DFT results

DFT-PBEsol run on HfRhCuAl [F-43m] finished: C44 = 56.07 GPa, Poisson's ratio (Hill) = 0.388, speed of sound (longitudinal, polycrystalline) = 4.726 km s⁻¹, transverse elastic wave velocity in the polycrystal = 2.019 km s⁻¹, Debye temperature derived from elastic moduli = 275.1 K
DFT (r2SCAN) run on Ba2Ti2PN3 [Imma] finished: DOS within ~0.4 eV of EF = 0.074 states/eV per atom
DFT-PBEsol run on Zn₃Ir₂Ti₃(10-10) slab [No. 189], 12.0 Å film finished: work function φ = 4.2 eV
DFT (r2SCAN) run on Fe₆BSi₂ [No. 157] finished: a-axis lattice constant = 6.158 angstrom, lattice parameter c = 2.929 angstrom
BLYP run on B₇P₄AsSb₂ [No. 8], neutral interstitial lithium atom (Liᵢ), 42-atom cell, from the pure elements (remark: doubtful: it includes the strain energy of another functional's geometry) finished: ΔEf = 1.8 eV
HISS run on GaNiTa [No. 189] finished: DOS within ~0.2 eV of EF = 0.220 states/eV per atom
DFT-PBEsol run on In₅N₂AsSb₂ [No. 8] finished: DOS within ~0.2 eV of EF = 0.122 states/eV per atom
hybrid DFT (HSE06) run on TaMg₂N₃ [No. 12], tin replacing tantalum (Sn(Ta)), 1 in 6 finished: calculated widest gap in the density of states around EF = 2.441 eV, calculated electronic gap between occupied and empty levels = 0.000 eV
DFT (LDA) run on Ti₂Se [No. 12] finished: DOS within ~0.4 eV of EF = 0.979 states/eV per atom
DFT (LDA) run on MoMgF₅ [No. 15] (remark: not the ground state) finished: calculated widest gap in the density of states around EF = 0.437 eV, calculated electronic gap between occupied and empty levels = 0.437 eV
HISS run on Pd₄PtMg(010) slab [No. 65], 11.6 Å film finished: calculated bandgap = 0.0 eV
optB86b-vdW run on AgRb₂Br₃Cl [No. 38] (remark: doubtful: it includes the strain energy of another functional's geometry) finished: formation energy per atom = -1.4 eV/atom
PET-OMat-S (machine-learned potential) run on Cs2ThI2Br4 [I4/mmm] (remark: doubtful: the cell and its end members may not have kept one structure) finished: Cs₂ThI₆–Cs₂ThBr₆ mixing energy (Fm-3m endmembers as reference) = 0.894 meV per atom
SCAN+rVV10 run on Ga₈ZnNi₆ [No. 148] finished: DOS within ~0.4 eV of EF = 0.297 states/eV per atom
r2SCAN+rVV10 run on NiS₆F₂ [No. 12], freestanding sheet, 2 layers (remark: not the ground state) finished: E_vac − E_VBM = 5.9 eV
DFT (r2SCAN) run on FeTaGe(10-10) slab [No. 189], 16.1 Å film (remark: doubtful) finished: work function φ = 4.2 eV
vdW-DF3-opt2 run on Pb₂SeTe [No. 141], neutral selenium vacancy (V(Se)), 32-atom cell finished: calculated electronic gap between occupied and empty levels = 0.000 eV
DFT-PBEsol run on La2NiPtO6 [P21/c], (010) surface, 8.5 Å film finished: net magnetization = 0.1 Bohr magnetons per atom
rVV10 run on orthorhombic SiS₂, tungsten replacing silicon (W(Si)), 1 in 16 finished: ΔE_sub = 2.4 eV
DFT (r2SCAN) run on ZnPtRu₂Cu [No. 15] finished: formation energy per atom = 0.1 eV/atom
hybrid DFT (HSE06) run on AgCs₂As [No. 63] finished: formation energy per atom = -0.4 eV/atom
DFT-PBEsol run on NiMn₃Y₂Si₄ [No. 115] finished: net magnetization = 0.3 Bohr magnetons per atom
DFT-PBEsol run on InAgSeTe(11-20) slab [No. 160], 8.9 Å film finished: calculated bandgap = 0.3 eV
DFT-PBEsol run on In₄Rh₅Mn(110) slab [No. 123], 4.5 Å film finished: calculated bandgap = 0.0 eV
hybrid DFT (HSE06) run on CV₂(001) slab [No. 60], 7.5 Å film (remark: doubtful: it includes the strain energy of another functional's geometry) finished: surface energy σ = 3.4 J/m2
HISS run on Sr2Pd4ZnSi3 [P-4m2] finished: DOS within ~0.4 eV of EF = 0.371 states/eV per atom
HISS run on RuTlF6 [R-3m], (11-20) surface, 15.5 Å film finished: E_vac − E_VBM = 10.1 eV
PET-OMat-S (machine-learned potential) run on TiHfN [No. 156] (remark: without LO-TO splitting) finished: highest-frequency Γ mode without LO–TO splitting = 507 cm^-1
DFT-PBEsol run on Zn₇Co₅Ca [No. 5], neutral cobalt vacancy (V(Co)) (next to 3 Co and 7 Zn), 26-atom cell finished: DOS within ~0.4 eV of EF = 0.728 states/eV per atom, degree of spin polarisation around EF = -39.91 %, net spin magnetisation per cell = 9.227 μ_B, largest local spin magnetic moment μ_spin = 1.336 μ_B
DFT (r2SCAN) run on CdZn3O4 [I-42m], (100) surface, 4.7 Å film finished: surface energy σ = 2.0 J/m2
DFT-PBEsol run on Hf₃Si₂ [No. 127], beryllium replacing silicon (Be(Si)), 1 in 12 finished: DOS within ~0.4 eV of EF = 0.674 states/eV per atom
HISS run on In₃Se₄(010) slab [No. 12], 9.9 Å film (remark: doubtful: it includes the strain energy of another functional's geometry) finished: surface energy σ = 0.2 J/m2